Crystal; Space group; Case; Method; Cell length c [angstrom]; Density ρ [g/cm^3]; Mean nearest-neighbour distance [angstrom]; Shortest Zn–neighbor distance in the first coordination shell [angstrom]; Maximum first-shell Zn–neighbour separation r_max [angstrom]; Perpendicular strain ε⊥ along the (10-10) normal [%]
hexagonal ordered Mg0.5Zn0.5O; P-6m2, #187; biaxially strained by -0.5% in the (10-10) plane; GGA-PBEsol; 4.260; 4.531; 2.007; 2.007; 2.130; 0.612